Computed values

When amorphous In81W19 oxide is calculated with r2SCAN (remark: a learned potential made the glass), the zero-frequency dielectric constant is 18.0. We ran r²SCAN with HSE06's shift on melt-quenched amorphous Al-Zr-O (cation ratio Al:Zr = 50:50) (remark: a learned potential made the glass) and found that its calculated Tauc gap is 5.37 eV and its index of refraction (n) for 633 nm light is 1.969. When amorphous Ge31Ga28Se41 is calculated with r²SCAN with HSE06's shift (remark: a learned potential made the glass; this method failed a lab check: Tauc gap, between like materials), the calculated Tauc gap is 0.891 eV. When melt-quenched amorphous Zr-La-Ti-O (cation ratio Zr:La:Ti = 54:27:19) is calculated with r2SCAN (remark: a learned potential made the glass), the zero-frequency dielectric constant is 24.3. When melt-quenched amorphous IGZO (In:Zn:Ga = 47:31:22) is calculated with r2SCAN (remark: a learned potential made the glass), the zero-frequency dielectric constant is 13.6. When melt-quenched amorphous S-Se-Si (42 at.% Se and 14 at.% Si, balance S) is calculated with r²SCAN+rVV10 (remark: a learned potential made the glass), the mass per unit volume is 2.904 g cm⁻³, the Young's modulus E is 10.6 GPa, the CN_avg is 2.28, the mean bond length ⟨d⟩ is 2.210 Å and the per-atom formation energy is -0.181 eV atom⁻¹. We ran r2SCAN on melt-quenched amorphous Nb-Si-O (cation ratio Nb:Si = 68:32) (remark: a learned potential made the glass) and found that its zero-frequency dielectric constant is 13.7. When melt-quenched amorphous Ge-Se-S (32 at.% Se and 20 at.% S, balance Ge) is calculated with r2SCAN (remark: a learned potential made the glass), the zero-frequency dielectric constant is 19.1. We ran r²SCAN with HSE06's shift on melt-quenched amorphous Si-B-Al-Na-O (cation ratio Si:B:Al:Na = 59:21:15:5) (remark: a learned potential made the glass) and found that its calculated Tauc gap is 7.26 eV and its index of refraction (n) for 633 nm light is 1.485. We ran r²SCAN+rVV10 on amorphous Ge12Te88 (remark: a learned potential made the glass) and found that its mass per unit volume is 5.619 g cm⁻³, its Young's modulus E is 19.3 GPa, its CN_avg is 2.42 and its per-atom formation energy is 0.101 eV atom⁻¹. We ran r²SCAN with HSE06's shift on melt-quenched amorphous B21.5Al12.6Si6.5O49.9N9.5 (remark: a learned potential made the glass) and found that its calculated Tauc gap is 5.87 eV and its index of refraction (n) for 633 nm light is 1.624. When melt-quenched amorphous (Si0.8Zr0.2)O2 is calculated with r²SCAN with HSE06's shift (remark: a learned potential made the glass), the calculated Tauc gap is 6.18 eV and the index of refraction (n) for 633 nm light is 1.575. We ran r2SCAN on melt-quenched amorphous Si32.4Al9.1O18.7N39.8 (remark: a learned potential made the glass) and found that its zero-frequency dielectric constant is 7.87. We ran r²SCAN+rVV10 on melt-quenched amorphous B-C (49 at.% C, balance B, 1.772 g/cm3) (remark: a learned potential made the glass) and found that its Young's modulus E is 168 GPa, its CN_avg is 3.68, its mean bond length ⟨d⟩ is 1.605 Å, its per-atom formation energy is 0.413 eV atom⁻¹ and its p is -3.2 GPa. We ran r²SCAN with HSE06's shift on melt-quenched amorphous Te-Si-Se (34 at.% Si and 13 at.% Se, balance Te) (remark: a learned potential made the glass; this method failed a lab check: Tauc gap, between like materials) and found that its calculated Tauc gap is 1.34 eV. We ran r²SCAN with HSE06's shift on melt-quenched amorphous Si-B-Sr-O (cation ratio Si:B:Sr = 68:21:11) (remark: a learned potential made the glass) and found that its calculated Tauc gap is 7.18 eV and its index of refraction (n) for 633 nm light is 1.522. We ran r2SCAN on melt-quenched amorphous Hf-Al-Ti-O (cation ratio Hf:Al:Ti = 77:12:11) (remark: a learned potential made the glass) and found that its zero-frequency dielectric constant is 18.2. When amorphous Ta93Si7 oxide is calculated with r²SCAN+rVV10 (remark: a learned potential made the glass), the mass per unit volume is 7.032 g cm⁻³, the Young's modulus E is 85.3 GPa, the mean number of nearest neighbours around a cation is 5.38, the mean bond length ⟨d⟩ is 1.928 Å and the per-atom formation energy is -3.01 eV atom⁻¹. When melt-quenched amorphous Si25.4Y16.2O25.1N33.3 is calculated with r²SCAN+rVV10 (remark: a learned potential made the glass), the mass per unit volume is 3.958 g cm⁻³, the Young's modulus E is 140 GPa, the mean number of nearest neighbours around a cation is 4.93, the mean bond length ⟨d⟩ is 2.050 Å and the per-atom formation energy is -2.22 eV atom⁻¹. We ran HSE06 on amorphous Si45Al29Sc20Y6 oxynitride with 6% N (remark: a learned potential made the glass) and found that its calculated Eg including tail states is 5.01 eV. When amorphous Ti67Zr20Ta13 oxide is calculated with r²SCAN with HSE06's shift (remark: a learned potential made the glass), the calculated Tauc gap is 4.17 eV and the index of refraction (n) for 633 nm light is 2.326. We ran r²SCAN+rVV10 on melt-quenched amorphous ZTO (Sn:Zn = 58:42) (remark: a learned potential made the glass) and found that its mass per unit volume is 6.371 g cm⁻³, its Young's modulus E is 121 GPa, its mean number of nearest neighbours around a cation is 5.24, its mean bond length ⟨d⟩ is 2.041 Å and its per-atom formation energy is -1.70 eV atom⁻¹. We ran r²SCAN+rVV10 on melt-quenched amorphous S-Se-Ge (33 at.% Se and 27 at.% Ge, balance S) (remark: a learned potential made the glass) and found that its mass per unit volume is 3.311 g cm⁻³, its Young's modulus E is 12.2 GPa, its CN_avg is 2.54, its mean bond length ⟨d⟩ is 2.286 Å and its per-atom formation energy is -0.192 eV atom⁻¹. We ran r2SCAN on amorphous Zn65Al35 oxide (remark: a learned potential made the glass) and found that its zero-frequency dielectric constant is 9.80.